Computed values

We ran DFT (r2SCAN) on YNiP(0001) surface (space group P6_3/mmc, No. 194) (treated as non-magnetic) and found that its E_vac − E_F is 2.63 eV.
We ran DFT (PBEsol) on the (210) surface of A15 Mo3Si (space group Pm-3n) and found that its E_vac − E_F is 4.50 eV.